First-principles data

With PET-OMAD-S (machine-learned potential), we obtain for Ge11Si (space group Cm) a K_0 of 66 GPa.
Calculations on Ca4PSbO (space group Cmcm) (Amm2 order with 78% unlike pairs) with MACE-MPA-0 (machine-learned potential) yield a K_0 of 49 GPa.
With PET-OMat-S (machine-learned potential), we obtain for GeMgN2 (space group P-6m2) a K_0 of 139 GPa.
With SevenNet-l3i5 (machine-learned potential), we obtain for CrZn13 (space group C2/m) a K_0 of 80 GPa.